Within r²SCAN+SOC, CuSiAsS(11-20) (R3m) (thickness t = 9.4 Å) is found to have an ionization potential of 5.24 eV. Within TASK, a sheet of UO2F2 (R-3m) (2 layers) is found to have an ionization potential of 9.23 eV. Ba2SrS3(10-10) (P-3m1) (thickness t = 3.8 Å) was studied in HSE06, where its ionization potential equals 4.00 eV. Within PBEsol, SrCa5S6(010) (C2/m) (thickness t = 18.1 Å) is found to have an ionization potential of 4.48 eV. A (11-20) film of RbScS2 (about 10 Å thick) was studied in LDA, where its ionization potential equals 4.42 eV. A 2D sheet of molybdenum ditelluride (MoTe2) was studied in PBEsol, where its ionization potential equals 4.93 eV. Within HSE06, the (100) surface of Sn2SiGe3 (I-4m2) (6.3 Å film, hydrogen-capped) (remark: doubtful: this k-mesh is coarse for a metal) is found to have an ionization potential of 4.80 eV. ordered Mg0.4Cd0.4Zn0.2S(100) (Imm2) (thickness t = 8.0 Å) was studied in r²SCAN+D3(BJ)-ATM, where its ionization potential equals 6.35 eV. NaCaP(110) (F-43m) (thickness t = 19.0 Å) was studied in HSE06, where its ionization potential equals 4.22 eV. A 2D sheet of SnBiSbTe4 was studied in SG4, where its ionization potential equals 4.75 eV. Within OFR2, TaAsO5(100) (P4/n) (thickness t = 13.3 Å) is found to have an ionization potential of 7.65 eV. A (11-20)-oriented surface of calcium zinc oxysulfide (CaZnOS) (P63mc) (thickness t = 7.5 Å) was studied in r2SCAN, where its ionization potential equals 5.39 eV. Within LDA, a (100) film of Mg2TaN3 (about 10 Å thick ({11-20} on the underlying hexagonal axes), with Cd for the outermost Mg) is found to have an ionization potential of 5.47 eV. Within r²SCAN+SOC, ordered Ba0.5Sr0.5ZnSn(11-20) (P-3m1) (thickness t = 4.6 Å) is found to have an ionization potential of 3.23 eV. Within PBEsol, Cd2ZnSSe2(11-20) (P3m1) (thickness t = 6.2 Å) is found to have an ionization potential of 5.75 eV. The (100) surface of Zn3SSeTe (Imm2) (6.1 Å film) was studied in LDA, where its ionization potential equals 5.53 eV.